| compound | system | functional | remark | photoluminescence linewidth at 0 K for recombination of a conduction-band electron with the defect in charge state -1 [eV] | emission linewidth at 0 K for hole capture by the -2 charge state [eV] |
|---|---|---|---|---|---|
| c-silicon | Mn_Si defect, net spin 4 μB at charge -1 and 5 μB at charge -2 | HISS | such values missed their lab check | 0.12 | 0.12 |